DFT results

Q: What does PET-OMat-S (machine-learned potential) give for monoclinic ordered FeTe₁.₅Se₀.₅ (Pm)?
A: The transverse sound velocity v_t of the polycrystalline aggregate is 2.953 km/s and the Debye temperature Θ_D from the average sound velocity is 358.5 K.

Task: estimate the DFT (PBE) result for an orthorhombic Al₃N₂As(100) slab (Imm2) (thickness t = 8.2 Å).
Answer: average nearest-neighbor distance ⟨d_NN⟩ 1.969 Å, extent of the slab's atomic coordinates along the surface normal 8.029 Å and minimum interatomic distance 1.815 Å